compound & space group & case & functional & lattice parameter a [Å] & average bond length at the dopant site (12 nearest neighbors) [Å] & volume change per atom [%] \\
\hline
Ac & #225 & substitutional Cs atom (Cs$_{\mathrm{Ac}}$), 12.5% Cs doping & DFT-r2SCAN & 5.760 & 4.073 & 3.515 \\